Relaxed structures from a DFT study of an As vacancy near the interface of Al2O3 on In0.5Ga0.5As(110)

They can include metastable forms and reference structures, such as a clean host or a free molecule. Learned potentials proposed many of the starting structures, and made any amorphous part.

A periodic cell (Al60As53Ga30H4In24O90, charge -4, net moment 1 μB), relaxed in r2SCAN:
261
Lattice="11.849 0 0 0 12.4576 0 0.4713 -0.3127 30.4117" pbc="T T T"
As 1.638 4.233 0.206
As 1.611 8.369 0.209
As 7.333 8.435 0.178
As 1.644 0.125 0.309
As 7.593 4.4 0.46
Ga 3.061 6.319 0.539
Ga 8.813 6.58 0.645
As 7.833 0.075 0.721
Ga 9.12 2.376 0.661
Ga 8.906 10.21 0.674
Ga 2.785 2.222 0.915
Ga 2.71 10.434 0.871
H 8.723 0.173 1.941
In 0.214 4.271 2.431
In 0.113 0.095 2.471
As 10.386 6.335 2.543
In 0.227 8.364 2.458
In 6.04 8.36 2.482
In 5.962 0.057 2.596
In 6.018 4.335 2.582
As 4.372 6.347 2.648
As 4.406 10.427 2.63
As 10.422 10.405 2.602
As 4.475 2.205 2.662
As 10.441 2.224 2.741
As 1.685 0.094 4.618
As 1.697 4.272 4.63
As 7.619 8.395 4.604
As 7.604 0.086 4.67
Ga 3.057 2.183 4.722
Ga 8.997 2.167 4.746
As 7.637 4.257 4.656
Ga 3.085 6.335 4.732
Ga 9.017 6.335 4.657
As 1.688 8.387 4.659
Ga 3.048 10.468 4.714
Ga 9.002 10.467 4.657
In 0.108 0.089 6.729
In 11.945 4.241 6.724
As 10.346 6.318 6.747
In 6.059 8.386 6.743
As 4.441 10.459 6.744
As 10.342 10.478 6.727
In 6.04 0.088 6.787
As 4.433 2.172 6.777
As 10.344 2.161 6.808
In 6.046 4.25 6.77
As 4.437 6.322 6.784
In 11.94 8.401 6.756
As 1.709 0.086 8.801
As 1.672 4.256 8.82
Ga 3.052 6.333 8.848
As 7.646 8.388 8.829
Ga 3.067 10.45 8.815
As 7.618 0.072 8.864
Ga 3.045 2.185 8.856
Ga 8.983 2.15 8.89
As 7.621 4.237 8.868
Ga 9.003 6.312 8.868
As 1.663 8.396 8.857
Ga 9.03 10.469 8.855
As 4.458 10.412 10.837
In 11.96 0.029 10.9
In 5.992 0.079 10.948
As 10.344 2.13 10.933
As 4.41 2.16 10.916
In 11.929 4.21 10.933
As 4.416 6.336 10.897
As 10.359 6.316 10.947
In 6.012 4.242 10.975
In 6.103 8.366 10.981
In 11.935 8.449 11.005
As 10.277 10.477 10.958
Ga 2.964 6.343 12.914
Ga 3.07 10.398 12.884
As 1.717 0.003 12.975
As 7.553 0.147 13.005
Ga 3.064 2.068 13.03
Ga 8.945 2.15 13.019
As 1.734 4.184 12.974
As 7.609 4.26 13.073
Ga 8.982 6.353 13.062
As 7.703 8.457 13.061
As 1.568 8.415 13.174
Ga 9.181 10.662 13.366
In 11.556 11.812 14.657
As 10.564 1.906 14.863
As 4.573 10.454 14.859
In 11.94 4.134 15.011
As 4.298 6.22 14.974
In 5.975 8.243 15.048
In 5.894 4.113 15.112
As 10.508 6.369 15.055
As 4.397 1.99 15.183
In 6.273 0.017 15.304
In 11.621 8.953 15.394
Ga 9.225 9.939 16.538
Ga 2.549 6.509 16.691
Ga 3.104 10.524 16.785
As 1.422 -0.073 16.907
As 7.88 3.749 16.904
Ga 8.958 5.951 16.907
Ga 2.688 1.994 17.003
Ga 9.512 1.737 17.067
As 7.508 7.911 17.175
As 1.418 4.266 17.31
As 1.574 8.63 17.314
As 8.04 12.202 17.273
H 4.169 10.774 17.971
H 7.285 3.833 18.305
O 3.569 6.527 18.312
O 10.388 9.813 18.308
O 10.73 2.61 18.373
O 9.921 5.394 18.816
O 3.395 1.364 18.895
Al 11.228 4.226 18.929
O 4.978 3.97 19.113
Al 2.095 0.052 19.235
O 10.392 0.301 19.179
Al 10.998 11.202 19.168
Al 3.773 5.18 19.379
Al 3.831 7.757 19.543
O 5.132 8.938 19.525
Al 7.029 8.326 19.56
Al 9.726 8.992 19.715
O 8.027 9.756 19.672
O 0.785 11.082 19.759
Al 11.136 1.674 19.923
O 8.767 7.55 19.885
Al 4.028 2.582 19.974
O 6.279 11.505 20.001
O 1.09 1.268 20.248
O 2.789 3.97 20.232
Al 9.003 5.914 20.22
Al 4.854 10.548 20.215
O 3.193 11.204 20.252
O 5.95 2.205 20.387
Al 6.245 3.921 20.353
O 7.346 5.287 20.536
O 0.782 5.656 20.491
O 4.506 6.4 20.502
O 2.338 8.268 20.454
Al 1.898 10.013 20.526
Al 6.334 0.585 20.738
O 10.927 3.493 20.651
O 11.276 8.404 20.73
Al 8.14 11.109 20.705
O 10.051 10.601 20.776
Al 0.829 7.32 20.953
O 8.056 0.429 21.111
O 6.673 7.85 21.351
Al 1.682 4.522 21.486
Al 5.929 6.224 21.566
O 10.685 1.139 21.726
O 3.554 2.045 21.675
Al 1.855 1.687 21.759
O 9.844 5.824 21.845
O 5.439 4.389 21.892
Al 11.176 9.849 21.971
O 4.995 10.122 22.034
O 5.274 0.336 22.068
Al 9.019 1.317 22.227
Al 10.245 4.092 22.184
O 1.186 9.882 22.156
O 7.766 10.394 22.356
O 1.137 3.099 22.503
Al 6.45 9.176 22.479
O 8.756 3.055 22.588
O 2.635 5.323 22.741
O 0.584 7.014 22.768
O 1.425 0.414 22.953
Al 4.837 1.883 22.982
Al 10.634 7.072 22.96
Al 11.48 0.334 23.065
O 5.215 6.484 23.156
O 10.419 8.795 23.206
Al 4.78 11.512 23.196
Al 4.339 4.922 23.319
O 11.041 11.156 23.301
O 8.938 0.353 23.716
O 11.136 4.274 23.693
Al 1.983 9.565 23.696
O 2.909 8.081 23.821
O 6.466 1.88 23.883
Al 1.976 6.521 23.916
Al 7.973 11.285 23.897
O 4.294 3.322 24.048
O 4.107 0.641 24.144
Al 7.616 3.214 24.09
O 6.136 8.659 24.129
O 3.238 10.789 24.106
O 6.28 11.598 24.168
Al 0.472 2.896 24.281
O 11.197 1.45 24.399
Al 4.543 7.547 24.374
Al 2.363 0.489 24.47
O 6.93 4.664 24.631
O 10.128 6.599 24.583
Al 10.735 9.96 24.603
O 2.075 2.16 24.946
O 3.62 5.932 24.911
O 0.705 9.577 24.894
O 8.888 10.205 24.942
Al 9.498 1.19 25.244
Al 11.24 5.239 25.23
Al 6.02 0.572 25.267
O 8.838 2.846 25.337
O 0.924 6.291 25.389
Al 3.703 2.7 25.577
O 12.096 3.753 25.835
Al 6.571 8.424 25.842
Al 3.356 10.951 25.942
O 7.724 0.419 25.978
O 7.535 6.925 26.026
O 2.088 12.178 26.016
Al 9.288 6.935 26.114
O 4.861 8.044 26.098
O 5.032 1.725 26.328
Al 6.862 5.226 26.259
O 4.966 11.396 26.276
O 10.805 10.254 26.399
Al 3.798 5.511 26.637
O 2.992 3.898 26.737
O 10.221 5.571 26.741
O 2.586 9.572 26.727
Al 0.724 9.806 26.733
Al 8.973 10.012 26.757
O 10.062 1.348 26.904
O 7.141 9.725 26.876
O 5.39 5.318 27.075
Al 1.203 6.704 27.129
Al 9.001 2.971 27.154
Al 1.31 3.566 27.237
O 9.465 8.283 27.226
O 2.921 6.864 27.433
O 7.762 4.254 27.457
O 12.167 8.16 27.549
Al 3.781 8.463 27.479
Al 5.787 10.664 27.663
Al 7.963 0.289 27.751
O 0.953 1.887 27.806
Al 1.774 0.212 27.851
O 0.746 5.175 27.943
O 0.676 11.214 27.915
O 9.069 11.364 27.926
Al 4.985 1.137 28.078
O 3.432 0.442 28.202
O 6.306 -0.196 28.287
Al 11.085 1.736 28.31
O 8.026 1.956 28.291
O 10.421 3.429 28.288
Al 10.855 5.128 28.345
O 4.767 9.501 28.429
Al 10.668 8.165 28.582
Al 10.819 11.291 28.578
Al 6.936 3.303 28.842
O 5.423 2.52 29.005
O 10.951 0.382 29.327
O 10.485 6.537 29.323
O 10.586 9.714 29.425
H 4.612 6.01 29.807

A periodic cell (Al60As53Ga30H4In24O90, charge -4, net moment 1 μB), relaxed in r2SCAN:
261
Lattice="11.849 0 0 0 12.4576 0 0.4713 -0.3127 30.4117" pbc="T T T"
As 1.643 4.169 0.205
As 1.632 8.307 0.198
As 7.351 8.414 0.17
As 1.657 0.056 0.318
As 7.629 4.393 0.475
Ga 3.072 6.247 0.526
As 7.83 0.051 0.728
Ga 9.14 2.341 0.658
Ga 8.836 6.575 0.658
Ga 8.911 10.209 0.665
Ga 2.781 2.154 0.926
Ga 2.736 10.368 0.863
H 8.712 0.15 1.955
In 0.221 4.192 2.43
In 0.245 8.295 2.442
In 0.132 0.013 2.481
As 10.407 6.268 2.543
In 6.054 8.283 2.469
In 5.964 -0.02 2.608
In 6.037 4.258 2.577
As 4.387 6.264 2.63
As 4.42 10.345 2.635
As 10.431 10.332 2.589
As 4.485 2.131 2.661
As 10.456 2.14 2.743
As 1.699 -0.016 4.629
As 7.655 4.139 4.649
As 1.706 4.162 4.627
As 1.708 8.28 4.635
As 7.631 8.276 4.591
Ga 9.008 10.353 4.631
As 7.611 -0.029 4.679
Ga 9.01 2.049 4.744
Ga 3.068 2.074 4.722
Ga 3.098 6.221 4.71
Ga 9.035 6.218 4.652
Ga 3.062 10.36 4.719
In 0.12 -0.053 6.738
In 0.115 4.084 6.729
As 10.367 6.169 6.739
In 6.058 8.24 6.719
In 0.108 8.255 6.721
As 10.358 10.332 6.683
In 6.044 -0.053 6.801
As 4.44 2.027 6.778
As 10.353 2.013 6.809
In 6.064 4.098 6.758
As 4.451 6.164 6.755
As 4.449 10.32 6.755
As 1.682 4.038 8.834
Ga 3.05 6.123 8.803
As 1.701 8.205 8.796
As 7.641 8.221 8.802
Ga 3.076 10.286 8.833
Ga 9.012 10.306 8.768
As 1.697 12.359 8.829
As 7.626 -0.089 8.88
Ga 3.081 1.967 8.875
Ga 8.999 1.979 8.895
As 7.639 4.067 8.852
Ga 9.012 6.146 8.851
As 4.401 6.093 10.842
As 10.352 10.234 10.792
As 4.47 1.913 10.937
In 6.013 4.02 10.938
In 11.915 4.026 10.945
As 10.339 6.127 10.937
In 5.999 8.16 10.877
In 12.01 8.203 10.95
As 4.453 10.263 10.875
As 10.333 1.927 10.961
In 11.966 12.305 10.958
In 6.117 12.287 11.061
Ga 2.967 6.217 12.862
Ga 3.045 10.201 12.931
Ga 3.054 1.923 13.004
As 1.728 4.05 12.974
Ga 8.902 6.02 13.026
As 7.517 8.065 12.98
Ga 9.216 9.94 13.016
As 1.723 12.31 13.03
Ga 8.949 1.835 13.061
As 7.554 3.929 13.058
As 1.549 8.234 13.145
As 7.726 12.124 13.151
As 10.55 1.884 14.927
In 11.677 11.913 14.92
In 11.895 4.125 15
As 4.239 6.087 14.973
As 10.365 6.293 14.986
In 10.93 9.127 14.962
As 4.458 10.259 15.033
As 4.414 1.866 15.136
In 5.865 4.011 15.123
In 5.925 8.093 15.106
In 6.22 12.296 15.38
Ga 2.354 6.421 16.581
Ga 2.667 9.985 16.717
Ga 9.157 10.1 16.753
As 7.828 3.765 16.944
Ga 8.899 5.967 16.925
As 0.871 8.344 16.858
Ga 2.762 1.914 16.986
As 1.567 12.244 17.002
Ga 9.444 1.769 17.106
As 7.47 7.932 17.234
As 1.402 4.157 17.295
As 7.915 -0.162 17.416
O 3.346 6.688 18.22
H 3.395 9.415 18.161
O 10.645 2.68 18.393
H 7.241 3.768 18.357
O 10.406 9.915 18.372
O 9.897 5.461 18.808
O 3.416 1.455 18.911
Al 11.195 4.284 18.909
O 4.93 4.124 19.049
O 10.427 0.378 19.168
Al 11.04 11.289 19.227
Al 2.134 0.141 19.293
Al 3.726 5.366 19.3
Al 3.816 8.017 19.307
Al 7.045 8.443 19.596
O 5.23 9.101 19.577
O 8.063 9.864 19.72
Al 9.746 9.093 19.778
O 0.824 11.181 19.83
Al 11.137 1.762 19.925
Al 4.009 2.741 19.949
O 8.789 7.654 19.894
O 6.305 11.61 20.064
O 1.105 1.371 20.245
O 2.786 4.125 20.204
Al 8.998 6.013 20.215
O 3.267 11.288 20.244
Al 6.218 4.074 20.271
O 4.529 6.619 20.318
O 2.304 8.403 20.342
O 5.926 2.351 20.372
Al 4.921 10.636 20.371
O 7.333 5.413 20.501
O 0.769 5.777 20.487
O 10.958 3.585 20.647
Al 1.952 10.125 20.576
Al 6.345 0.731 20.72
Al 8.148 11.233 20.735
O 11.272 8.512 20.778
O 10.08 10.723 20.828
Al 0.843 7.44 20.929
O 8.065 0.566 21.115
O 6.711 7.963 21.384
Al 1.678 4.645 21.467
Al 5.867 6.379 21.484
O 10.701 1.228 21.72
O 3.558 2.168 21.651
Al 1.866 1.803 21.758
O 5.377 4.557 21.804
O 9.857 5.928 21.838
Al 11.202 9.955 22.012
O 5.296 0.451 22.068
O 5.024 10.221 22.141
Al 9.041 1.433 22.231
Al 10.278 4.206 22.173
O 1.223 9.973 22.188
O 7.784 10.511 22.393
O 1.153 3.214 22.493
Al 6.499 9.262 22.534
O 8.794 3.171 22.589
O 2.629 5.441 22.728
O 0.607 7.137 22.764
O 1.446 0.515 22.938
Al 4.846 2.006 22.951
Al 10.654 7.182 22.955
Al 11.502 0.434 23.063
O 5.169 6.628 23.088
O 10.434 8.903 23.243
Al 4.81 11.653 23.248
Al 4.334 5.044 23.277
O 11.08 11.26 23.342
O 8.964 0.466 23.719
O 11.165 4.381 23.686
Al 1.996 9.672 23.735
O 6.498 2.02 23.86
Al 1.986 6.635 23.912
O 2.927 8.197 23.856
Al 8 11.403 23.929
O 4.318 3.44 24.015
O 4.126 0.772 24.132
Al 7.663 3.346 24.078
O 3.221 10.936 24.125
O 6.181 8.731 24.172
O 6.31 11.745 24.206
Al 0.501 3 24.269
O 11.222 1.561 24.384
Al 4.565 7.642 24.382
Al 2.386 0.56 24.461
O 6.953 4.781 24.624
O 10.15 6.691 24.581
Al 10.752 10.064 24.639
O 2.097 2.245 24.922
O 3.652 6.025 24.897
O 0.717 9.673 24.927
O 8.91 10.326 24.976
Al 6.105 0.764 25.236
Al 9.541 1.308 25.237
Al 11.266 5.333 25.225
O 8.869 2.959 25.336
O 0.948 6.384 25.391
Al 3.724 2.789 25.539
O 12.124 3.844 25.827
Al 6.588 8.492 25.886
O 2.1 -0.174 26.029
O 7.766 0.549 25.979
Al 3.347 11.034 25.972
O 7.56 7 26.054
Al 9.312 7.012 26.115
O 4.877 8.119 26.116
O 5.057 1.816 26.311
Al 6.885 5.306 26.268
O 4.958 11.41 26.299
O 10.819 10.333 26.442
Al 3.823 5.593 26.622
O 3.018 3.978 26.712
O 10.252 5.651 26.74
O 2.593 9.646 26.752
Al 0.736 9.875 26.764
Al 8.986 10.088 26.785
O 10.105 1.449 26.892
O 7.16 9.795 26.912
O 5.41 5.394 27.074
Al 1.228 6.778 27.137
Al 9.029 3.055 27.16
Al 1.341 3.642 27.224
O 9.484 8.355 27.233
O 2.945 6.936 27.432
O 7.782 4.329 27.463
Al 3.797 8.538 27.496
O 12.184 8.228 27.564
Al 5.789 10.727 27.684
Al 1.79 0.298 27.845
Al 7.971 0.369 27.753
O 0.976 1.969 27.799
O 0.78 5.244 27.947
O 0.698 11.297 27.925
O 9.079 11.455 27.936
Al 4.999 1.216 28.063
O 3.442 0.535 28.217
O 6.315 -0.117 28.274
Al 11.113 1.82 28.306
O 8.061 2.03 28.296
O 10.443 3.508 28.302
Al 10.888 5.201 28.342
O 4.786 9.554 28.47
Al 10.683 8.226 28.591
Al 10.833 11.367 28.577
Al 6.963 3.37 28.846
O 5.448 2.594 28.986
O 10.97 0.464 29.323
O 10.511 6.596 29.33
O 10.594 9.781 29.421
H 4.617 5.932 29.79

A periodic cell (Al60As53Ga30H4In24O90, charge -4, net moment 1 μB), relaxed in r2SCAN:
261
Lattice="11.849 0 0 0 12.4576 0 0.4713 -0.3127 30.4117" pbc="T T T"
As 1.866 4.407 0.159
As 1.769 8.452 0.163
As 7.389 8.502 0.204
As 7.599 4.367 0.447
As 1.974 0.343 0.477
Ga 9.393 2.527 0.461
Ga 3.269 6.457 0.536
As 7.934 0.101 0.56
Ga 3.351 2.533 0.584
Ga 8.805 6.594 0.597
Ga 8.99 10.285 0.606
Ga 2.888 10.496 0.809
H 8.923 0.455 1.661
In 0.41 4.324 2.365
In 0.33 8.408 2.379
In 6.199 0.115 2.538
In 0.243 0.219 2.497
As 10.495 6.355 2.453
In 6.168 8.433 2.518
As 10.574 10.487 2.515
As 4.688 2.259 2.623
In 6.196 4.391 2.646
As 4.563 10.526 2.604
As 10.549 2.332 2.671
As 4.541 6.401 2.672
As 1.837 0.135 4.612
As 7.801 0.129 4.65
As 1.851 4.301 4.604
Ga 9.21 6.371 4.622
As 1.824 8.416 4.58
As 7.809 8.438 4.596
Ga 9.196 10.512 4.606
Ga 3.218 2.216 4.65
Ga 9.191 2.218 4.726
As 7.83 4.303 4.685
Ga 3.227 6.371 4.715
Ga 3.187 10.501 4.667
In 0.278 0.104 6.726
As 4.595 2.171 6.735
In 0.289 4.239 6.725
As 10.529 6.322 6.736
In 0.267 8.414 6.688
In 6.229 8.398 6.72
As 4.605 10.471 6.699
As 10.52 10.49 6.695
In 6.216 0.095 6.762
As 10.516 2.174 6.816
In 6.202 4.253 6.753
As 4.602 6.331 6.763
As 1.874 0.062 8.803
As 1.876 4.209 8.84
Ga 3.24 6.31 8.831
Ga 9.149 6.296 8.842
As 1.86 8.372 8.773
As 7.819 8.391 8.808
Ga 3.249 10.443 8.777
Ga 9.251 10.461 8.844
As 7.792 0.045 8.863
Ga 3.26 2.119 8.858
Ga 9.137 2.131 8.893
As 7.774 4.214 8.852
In 0.202 -0.058 10.848
In 0.188 8.453 10.818
As 4.641 10.409 10.824
In 0.194 4.172 10.895
In 6.157 4.168 10.938
As 4.622 6.3 10.886
As 10.485 6.285 10.935
As 4.633 2.034 10.961
As 10.468 2.079 10.967
In 6.294 8.373 10.964
As 10.365 10.428 11.001
In 6.326 -0.039 11.071
Ga 3.234 10.396 12.847
As 1.812 -0.04 12.935
As 1.833 4.147 12.949
Ga 3.141 6.259 12.866
As 1.798 8.354 12.892
Ga 3.17 2.033 13.007
Ga 9.059 6.218 13.037
Ga 9.068 2.035 13.076
As 7.689 4.133 13.067
As 7.845 8.361 13.118
As 7.906 12.32 13.225
Ga 9.323 10.211 14.349
In 11.707 12.013 14.732
In 11.754 8.715 14.766
As 4.627 10.434 14.886
As 10.605 1.978 14.993
In 12.07 4.134 15.027
As 4.35 6.196 14.994
As 10.521 6.279 15.045
In 6.013 8.212 15.008
In 5.981 4.114 15.117
As 4.446 2.014 15.173
In 6.285 0.062 15.32
Ga 2.506 6.504 16.623
Ga 3.013 10.368 16.71
Ga 8.748 10.259 16.831
As 1.505 -0.104 16.876
As 7.918 3.834 16.943
Ga 2.737 1.992 17
Ga 9.008 6.025 16.976
As 1.295 8.587 17.007
Ga 9.577 1.792 17.239
As 7.47 7.973 17.2
As 1.489 4.256 17.345
As 7.788 0.05 17.516
H 3.963 10.469 17.98
O 10.201 9.94 18.237
H 7.213 3.934 18.287
O 3.436 6.614 18.299
O 10.778 2.756 18.466
O 3.322 1.373 18.895
O 9.926 5.473 18.861
O 10.401 0.411 19.089
O 4.873 3.984 19.108
Al 11.293 4.374 19.104
Al 10.898 11.265 19.174
Al 2.015 0.067 19.255
Al 3.643 5.19 19.311
O 5.078 8.932 19.547
Al 3.77 7.767 19.57
Al 6.95 8.332 19.601
Al 9.633 9.023 19.672
O 7.936 9.775 19.723
O 0.713 11.096 19.697
O 8.68 7.568 19.867
Al 11.089 1.749 19.985
Al 3.932 2.596 20.001
O 6.187 11.507 20.04
O 2.691 3.989 20.247
Al 8.916 5.932 20.233
O 3.124 11.191 20.241
O 1.027 1.297 20.259
O 2.202 8.292 20.327
Al 4.787 10.527 20.281
O 5.844 2.216 20.391
Al 6.138 3.933 20.36
O 0.633 5.618 20.393
O 7.26 5.286 20.515
O 4.424 6.388 20.469
Al 1.797 10.043 20.545
O 11.161 8.431 20.638
O 9.984 10.657 20.74
Al 6.235 0.6 20.76
O 10.87 3.526 20.754
Al 8.034 11.121 20.775
Al 0.695 7.323 20.871
O 7.956 0.44 21.158
O 6.616 7.826 21.372
Al 1.57 4.526 21.501
Al 5.825 6.217 21.575
O 10.565 1.138 21.743
O 3.471 2.032 21.688
Al 1.769 1.697 21.801
O 5.348 4.4 21.902
O 9.737 5.827 21.854
Al 11.062 9.854 21.966
O 4.99 10.072 22.034
O 5.184 0.331 22.1
O 1.041 9.825 22.123
Al 8.907 1.323 22.296
Al 10.112 4.094 22.256
O 7.722 10.401 22.421
Al 6.428 9.151 22.516
O 1.084 3.119 22.55
O 8.633 3.059 22.644
O 2.541 5.384 22.688
O 0.476 6.991 22.674
O 1.27 0.421 22.905
Al 10.538 7.076 22.949
Al 4.739 1.87 23.034
Al 11.361 0.339 23.105
O 5.098 6.494 23.146
O 10.298 8.795 23.175
Al 4.692 11.467 23.179
Al 4.22 4.923 23.334
O 10.945 11.148 23.304
O 3.037 10.991 23.634
O 11.035 4.223 23.726
Al 1.905 9.653 23.693
O 8.832 0.361 23.784
O 2.819 8.134 23.821
O 6.352 1.868 23.931
Al 1.873 6.567 23.878
Al 7.867 11.307 23.99
O 4.143 3.315 24.059
O 6.096 8.616 24.144
Al 7.488 3.193 24.16
O 6.15 11.526 24.218
O 4.077 0.683 24.273
Al 0.419 2.802 24.345
Al 2.321 0.178 24.372
Al 4.442 7.554 24.379
O 11.052 1.43 24.458
O 10.032 6.576 24.54
Al 10.678 9.967 24.619
O 6.806 4.655 24.684
O 0.573 9.445 24.85
O 1.952 1.931 24.948
O 3.508 5.929 24.88
O 8.868 10.223 24.981
Al 11.165 5.202 25.223
Al 5.796 0.491 25.33
Al 9.4 1.184 25.346
O 0.827 6.275 25.335
O 8.692 2.818 25.418
Al 3.53 2.554 25.542
O 1.749 11.776 25.749
O 12.041 3.721 25.85
Al 6.492 8.368 25.85
O 7.554 0.33 26.018
O 7.452 6.887 26.081
Al 9.203 6.937 26.058
O 4.806 7.973 26.104
Al 6.72 5.206 26.32
O 4.76 11.455 26.355
O 4.891 1.717 26.456
O 10.828 10.437 26.482
Al 3.661 5.442 26.593
Al 0.808 9.891 26.625
O 2.866 3.826 26.689
O 10.138 5.606 26.697
O 2.596 9.569 26.744
O 7.048 9.708 26.84
Al 8.864 10.028 26.769
Al 3.05 11.323 26.822
O 9.837 1.324 27.079
O 5.232 5.274 27.113
Al 1.116 6.707 27.076
O 9.439 8.328 27.112
Al 8.79 2.959 27.235
Al 1.206 3.557 27.296
O 2.831 6.825 27.392
O 7.542 4.225 27.548
O 12.12 8.179 27.467
Al 3.713 8.422 27.457
Al 5.711 10.629 27.62
Al 7.852 0.262 27.793
O 0.643 5.194 27.928
O 8.977 11.341 27.948
O 3.121 0.22 28.026
O 0.887 11.024 28.042
Al 4.777 0.98 28.104
O 0.822 2.027 28.099
O 10.224 3.515 28.207
O 6.164 -0.257 28.346
O 7.731 1.936 28.312
Al 10.747 5.162 28.29
Al 10.867 11.152 28.293
O 4.683 9.499 28.417
Al 10.644 8.175 28.485
Al 10.893 1.818 28.552
Al 1.322 0.239 28.688
Al 6.695 3.244 28.936
O 11.324 0.188 29.076
O 5.145 2.312 29.251
O 10.419 6.578 29.267
O 10.562 9.7 29.335
H 4.862 6.166 29.843
